Computed values

A neutral antimony-on-indium antisite defect (SbIn) (next to 4 Au, 3 In and 3 Sn) in Au<sub>4</sub>In<sub>4</sub>Sn<sub>3</sub>Sb (#1) (36-atom supercell) was studied in PBEsol, where its DOS near E<sub>F</sub> (about ±0.4 eV) equals 0.393 states/eV per atom.
YCu<sub>6</sub>O<sub>8</sub> (#225) was studied in OFR2, where its DOS near E<sub>F</sub> (about ±0.4 eV) equals 0.439 states/eV per atom.